{"formula": "diamond cubic silicon", "case": "Sc interstitial, ground-state configuration in each charge state", "xc": "DD-r²SCAN", "defect relaxation volume in charge state +2 at E_F = E_VBM [Å³]": 16.2, "defect relaxation volume in charge state +2 at E_F = E_CBM [Å³]": 10.7, "change in formation energy per unit tensile biaxial strain in the (001) plane for charge state +2 with the Fermi level at the valence band maximum [meV/%]": -127, "dE_f/dε for uniaxial stress ∥ [110] (ε > 0 in tension, q = +2, E_F = E_VBM, min. over orientations) [meV/%]": -61, "maximum strain derivative of the defect formation energy over orientations, uniaxial tension along [110], charge state +2, Fermi level at the VBM [meV/%]": -57}
{"formula": "4H-SiC", "sg": "P63mc", "case": "Cl on C's site next to interstitial H, in its lowest form at each charge", "xc": "DD-r²SCAN", "remark": "not checked against measurements", "relaxation volume ΔV_rel of the 0 charge state [Å³]": 15.0, "formation energy sensitivity to equibiaxial tensile strain in the (001) plane for the defect with charge 0, ∂E_form/∂ε [meV/%]": -414, "dE_f/dε for uniaxial stress ∥ [100] (ε > 0 in tension, q = 0, min. over orientations) [meV/%]": -181, "highest slope of formation energy vs. tensile strain among defect orientations, uniaxial stress along [100], charge 0 [meV/%]": -133}
{"formula": "baddeleyite-type hafnium dioxide", "case": "H interstitial neighboring a F interstitial, ground-state configuration in each charge state", "xc": "DD-r²SCAN", "remark": "not checked against measurements", "defect relaxation volume in charge state +1 at E_F = E_VBM [Å³]": 1.4, "defect relaxation volume in charge state +1 at E_F = E_CBM [Å³]": 2.6}
{"formula": "InGaZnO₄ (IGZO)", "sg": "No. 10", "case": "Mn substituting for Ga, cation-ordered structure, lowest-energy configuration for each charge state", "xc": "DD-r²SCAN", "remark": "not checked against measurements", "defect relaxation volume in charge state +1 at E_F = E_VBM [Å³]": 0.6, "defect relaxation volume in charge state +1 at E_F = E_CBM [Å³]": 4.3}
{"formula": "corundum (aluminium oxide)", "case": "N interstitial, ground-state configuration in each charge state", "xc": "DD-r²SCAN", "remark": "the same atoms are lower as another defect; a doubtful state; not checked against measurements", "defect relaxation volume in charge state -3 at E_F = E_VBM [Å³]": 17.8, "defect relaxation volume in charge state -3 at E_F = E_CBM [Å³]": -6.3, "change in formation energy per unit tensile biaxial strain in the (001) plane for charge state -3 with the Fermi level at the valence band maximum [meV/%]": -802, "dE_f/dε for uniaxial stress ∥ [100] (ε > 0 in tension, q = -3, E_F = E_VBM, min. over orientations) [meV/%]": -310, "maximum strain derivative of the defect formation energy over orientations, uniaxial tension along [100], charge state -3, Fermi level at the VBM [meV/%]": -252}